- C2TaZr (110) (space group P4/mmm, no. 123), slab thickness = 9.2 Å: PW91 (remark: doubtful: it includes the strain energy of another functional's geometry) surface energy per unit area 1.38 J/m²
- ordered Sn0.5Si0.5O2 (010) (space group Cmmm, no. 65), slab thickness = 6.5 Å: DFT-PBE surface energy per unit area 0.87 J/m²
- Sn5SSe4 (space group R-3m), (11-20) surface, 4.2 Å film: DFT (LDA) (remark: doubtful: it includes the strain energy of another functional's geometry) surface energy per unit area 0.35 J/m²
- Cd2SSe (space group P4/mmm), (110) surface, 8.3 Å film: PET-OMAD-S (machine-learned potential) surface energy per unit area 0.32 J/m²
- fluorite-type CoSi2 (111) (space group Fm-3m, no. 225), slab thickness = 9.3 Å: LDA (VWN) (remark: doubtful: it includes the strain energy of another functional's geometry) surface energy per unit area 1.88 J/m²
- AgAu3In (11-20) (space group P3m1, no. 156), slab thickness = 6.9 Å: DFT (LDA) (remark: doubtful: it includes the strain energy of another functional's geometry) surface energy per unit area 1.14 J/m²
- ZrMoP2 (space group P-6m2), (11-20) surface, 6.6 Å film: DFT-PBE (remark: doubtful: it includes the strain energy of another functional's geometry) surface energy per unit area 2.08 J/m²
- B3 OZn (110), slab thickness = 9.8 Å: DFT (LDA) (remark: doubtful: it includes the strain energy of another functional's geometry) surface energy per unit area 1.12 J/m²
- NiP3Si2 (100) (space group Imm2, no. 44), slab thickness = 10.5 Å: DFT-r2SCAN (remark: doubtful: it includes the strain energy of another functional's geometry) surface energy per unit area 1.08 J/m²
- AsClMg2 (11-20) (space group R3m, no. 160), slab thickness = 6.5 Å: LAK (remark: doubtful: it includes the strain energy of another functional's geometry) surface energy per unit area 0.31 J/m²
- As4In5N (11-20) (space group R3m, no. 160), slab thickness = 4.2 Å: DFT-PBE surface energy per unit area 0.26 J/m²
- Ni (111) (space group Fm-3m, no. 225), slab thickness = 4.0 Å: DFT-PBE (remark: doubtful: it includes the strain energy of another functional's geometry) surface energy per unit area 2.19 J/m²; vs measured: Ni (Fm-3m): mean surface energy = 1.82 J/m²
- YRu2Si2 (space group I4/mmm), (100) surface, 4.1 Å film: DFT-r2SCAN (remark: doubtful: it includes the strain energy of another functional's geometry) surface energy per unit area 2.36 J/m²
- K (space group Im-3m), (001) surface, 7.8 Å film: DFT (LDA) surface energy per unit area 0.27 J/m²; vs measured: K (bcc, Im-3m): mean surface energy = 0.149 J/m²
- NiPd (001) (space group C2/m, no. 12), slab thickness = 17.3 Å: EAM (force field) surface energy per unit area 1.81 J/m²
- Ti2SiGe (space group Pmn21), (100) surface, 5.5 Å film: DFT (LDA) (remark: doubtful: it includes the strain energy of another functional's geometry) surface energy per unit area 2.04 J/m²